compound & case & theory & remark & dielectric constant along a between fields of ±1 MV/cm & induced polarization P_ind (1 MV/cm, E ∥ a) [μC/cm²] & dielectric energy density under a field of 1 MV/cm applied along a [J/cm³] \\
\hline
CaTiO3 (perovskite, 8 f.u.) with Gd-for-Ca substitution (×2) and Ca vacancy (×1) & 0 K clamped monodomain response, lowest-energy atomic arrangement found, zero-stress geometry in Pm, axes apc ≤ bpc ≤ cpc & PBEsol & the same calculation in r2SCAN+rVV10 missed its lab check; the perovskite cell's tilts and polarity may come from its cation order; the cell is polar, so this may be a frozen ferroelectric's response; r2SCAN+rVV10 overestimates undoped CaTiO3's permittivity & 104 & 9.08 & 4.38 \\